Calculated properties

Task: estimate the r2SCAN+rVV10 result for Ru3 adsorbed on NH2-terminated α-cristobalite SiO2(101) with 4.9 groups per nm² (most stable horizontal arrangement) (remark: the surface is metastable, as it has a lower form).
Answer: shortest bond length to surface N 2.08 Å, net Bader charge of the cluster 0.23 e, Σm_Hirshfeld over the cluster atoms (spin only) 0.0 Bohr magnetons and cluster–support adhesion energy, E_adh (gas-phase cluster fixed in the adsorbed geometry as reference, positive for binding) 3.30 eV